rev-vdW-DF2 gives the reaction Mo((CH3)3CN)2(N(CH3)2)2* → Mo(CH3C(CH2)(CH3)N)((CH3)3CN)(N(CH3)2)2* + H* on Mo(110) precovered with 2.3 (CH3)3CN per nm² (1.75 nm² cell) a ΔZPE‡ (forward) of -0.22 eV.
DFT-r2SCAN predicts that an O monovacancy near the interface of ZnO(11-20) capped with amorphous Al2O3 (2.3 Å into the ZnO from interface 1, total charge +2, reaction: H in the O vacancy + H on a nearby anion → the vacancy + H2) (remark: one path at one site in one model; the H2 is bound to the site; the end is hardly a minimum; only H's modes are counted, with one too many at the saddle; not checked against measurements) has a zero-point energy correction to the forward activation energy, with hydrogen of -0.096 eV, a zero-point energy correction to the forward activation energy, with deuterium of -0.068 eV, a ZPE(transition state) − ZPE(final state) for hydrogen of -0.004 eV, a ZPVE correction to the reverse reaction barrier with D of -0.003 eV, a ZPE correction to ΔE_rxn with ordinary hydrogen (protium) of -0.092 eV and a reaction ZPE change, products minus reactants, with D of -0.065 eV.
DFT-r2SCAN predicts that a near-interface O vacancy in the nitrided SiO2/4H-SiC system on the polar (0001) and (000-1) faces (5.6 Å into the amorphous SiO2 from interface 1, the Si face, (0001), of 4H-SiC against nitrided SiO2, total charge +1, reaction: Si-H-Si → Si-Si + H on a nearby anion) (remark: one path at one site in one model; only H's modes are counted; not checked against measurements) has a zero-point energy correction to the forward activation energy, with hydrogen of -0.056 eV, a zero-point energy correction to the forward activation energy, with deuterium of -0.040 eV, a ZPE(transition state) − ZPE(final state) for hydrogen of -0.100 eV, a ZPVE correction to the reverse reaction barrier with D of -0.071 eV, a ZPE correction to ΔE_rxn with ordinary hydrogen (protium) of 0.044 eV and a reaction ZPE change, products minus reactants, with D of 0.031 eV.
DFT-r2SCAN predicts that an O vacancy in the near-interface region of crystalline monoclinic HfO2(001) on amorphous SiO2 (0.6 Å into the amorphous SiO2 from interface 2, total charge +1, reaction: H in the O vacancy → the vacancy + H on a nearby anion) (remark: one path at one site in one model; the end is hardly a minimum; the products have a lower arrangement; only H's modes are counted, with one too many at the saddle; not checked against measurements) has a zero-point energy correction to the forward activation energy, with hydrogen of 0.036 eV, a zero-point energy correction to the forward activation energy, with deuterium of 0.026 eV, a ZPE(transition state) − ZPE(final state) for hydrogen of -0.022 eV, a ZPVE correction to the reverse reaction barrier with D of -0.015 eV, a ZPE correction to ΔE_rxn with ordinary hydrogen (protium) of 0.058 eV and a reaction ZPE change, products minus reactants, with D of 0.041 eV.